| Crystal | System | Method | Remark | Luminescence band width at 0 K for capture of a hole by the defect with charge 0 [eV] |
|---|---|---|---|---|
| baddeleyite-type HfO₂ | interstitial carbon atom, N↑ − N↓ equivalent to 1 μB at q = +1 and 0 μB at q = 0 | HSE06 | the host also self-traps holes; such values missed their lab check | 0.61 |